DFT results

SbAlPAs (space group P$\bar{4}$m2) was studied in PET-MAD-S 1.6 (machine-learned potential), where its E$_f$ equals 0.0 eV/atom.

In$_4$P$_3$As (space group R3m) was studied in PET-OMat-S (machine-learned potential), where its E$_f$ equals -0.2 eV/atom.

Within SevenNet-0 (machine-learned potential), Ni$_6$Zn$_2$N (space group P4/mmm) is found to have a frequency of the lowest Γ-point optical mode (negative values denote imaginary frequencies) of 107.5 1/cm.

Pt$_3$Au$_6$ZnHg$_2$ (space group Cmm2) was studied in PET-OMat-S (machine-learned potential), where its Voigt–Reuss–Hill shear modulus equals 17.98 GPa, its Young's modulus (Voigt–Reuss–Hill average) equals 51.47 GPa, its highest Gamma-point phonon wavenumber of the calculated cell equals 153.9 1/cm, its energy of mixing ΔE$_{mix}$ (reference states: PtAu$_2$Zn and PtAu$_2$Hg, both in space group P4mm) equals 13.69 meV/atom, its VRH Poisson's ratio equals 0.431 and its longitudinal wave velocity of the polycrystalline aggregate equals 2.917 km/s.

WPt2Ni2 (space group C2/m) was studied in r²SCAN, where its frequency of the lowest Γ-point optical mode (negative values denote imaginary frequencies) equals 125.0 1/cm.

Within HSE, CuAu-ordered GaAlAs2 (space group P-4m2) is found to have a computed direct band gap of 1.952 eV.

Within r²SCAN, Nb2MoZn (space group P4/mmm) (-2.25% uniaxial strain along [110], other dimensions held) is found to have a frequency of the lowest Γ-point optical mode (negative values denote imaginary frequencies) of 138.2 1/cm.

Within PET-OMAD-S (machine-learned potential), Y$_2$Pt$_3$PdGa$_2$ (space group P3m1) is found to have a V/N of 18 Å³/atom.

CuPt3Cd8 (space group Pm-3m) was studied in GGA-PBEsol, where its compression modulus equals 88 GPa.

Within GGA-PBEsol, BaVSbO$_6$ (space group P312) is found to have a Debye temperature (elastic) of 360.5 K.

3R-molybdenum(IV) sulfide (space group R3m) (+3% strain applied along the [11$\bar{2}$0] axis) was studied in BEEF-vdW, where its E$_{strain}$ equals 8.882 meV/atom and its uniaxial stress σ (positive in tension) equals 4.847 GPa.

Within GGA-PBEsol, InGaBP3 (space group P3m1) (-3% uniaxial strain along [0001]) is found to have an a-axis length of 3.757 Å, a unit-cell parameter c of 9.088 Å, a density ρ of 4.310 g/cm^3, an avg. NN distance r$_{NN}$ of 2.183 Å, a minimum first-shell distance around B of 1.916 Å and a distance from boron to the furthest atom in its first coordination sphere of 1.916 Å.

Within MACE-MPA-0+D3(BJ) (machine-learned potential), Ba$_2$ScAgO$_4$ (space group P4/mmm) is found to have an elastic stiffness coefficient c$_{44}$ of 9.17 GPa and a VRH Poisson's ratio of 0.346.

Al6P5As (space group P3m1) (at 0.5 GPa) was studied in GGA-PBEsol, where its V/N equals 21 Å³/atom.

SnGe$_2$ (space group P$\bar{3}$m1) (-0.5% biaxial strain parallel to (0001)) was studied in GFN1-xTB (tight binding), where its V/N equals 27 Å³/atom.

Within MACE-MPA-0+D3(BJ) (machine-learned potential), MgZn3Se4 (space group P-43m) is found to have a V/N of 24 Å³/atom.